| crystal | symmetry | case | theory | remark | result |
|---|---|---|---|---|---|
| monoclinic Pt3Pd5Mo4 | C2 | - | vdW-DF-C09 | doubtful: it includes the strain energy of another functional's geometry | excess enthalpy over a mechanical mixture of Immm MoPt2 and Immm MoPd2 -17.92 meV/atom |
| tetragonal ZrYN2 | P4/mmm | (110) surface, d_slab = 4.7 Å | DFT (r2SCAN) | - | avg. NN distance rNN 2.238 Å; extent of the slab's atomic coordinates along the surface normal 2.549 Å; shortest interatomic distance 2.113 Å |
| Y3NiZn2Al3 | P-62m | - | DFT (PBEsol) | - | lowest optical phonon frequency at Γ (imaginary shown as negative) 118.2 cm⁻¹ |
| orthorhombic Sn2ZnAg6 | Immm | - | DFT (LDA) | - | N(E) within ~0.4 eV of EF 0.332 states/eV per atom |
| In4PAs2Sb | I-42m | - | r2SCAN+D3(BJ) | doubtful: the gap is so narrow that the bands may be inverted | reciprocal of the direction-averaged inverse hole effective mass 0.060 m₀ |
| Pb5Ge3O11 | P3 | - | DFT (LDA) | doubtful | ΔHf -1.63 eV atom⁻¹ |
| In2Sc3Mg | - | (110) surface slab, ~8 Å thick, outermost In replaced by Al | hybrid DFT (HSE06) | - | WF 3.86 eV |
| orthorhombic Al2ScLaO6 | Imm2 | (100) surface, d_slab = 5.3 Å | DFT (PBEsol) | - | avg. NN distance rNN 1.913 Å; shortest interatomic distance 1.814 Å |